When Ta6Zn7 (R-3m) is calculated with r2SCAN, the ΔHf is -0.15 eV/atom. We ran r2SCAN on Ca4N2Se (Cmcm) and found that its hole mass along the a-axis is 0.64 m_e, its b-axis hole effective mass is 3.9 m_e and its c-axis hole mass mh,c is 5.2 m_e. When BaCaAu (Pbca) is calculated with r2SCAN, the barium electric field gradient (Vzz) is -6.02 ×10²¹ V/m², the EFG asymmetry (Ba) is 0.70, the absolute value of eQV_zz/h at the barium nucleus is 34.4 MHz, the max. NQR freq. (Ba) is 18.5 MHz, the calcium electric field gradient (Vzz) is 1.43 ×10²¹ V/m² and the EFG asymmetry (Ca) is 0.25. When Ti3C (Immm) is calculated with r2SCAN, the mass density is 4.42 g/cc.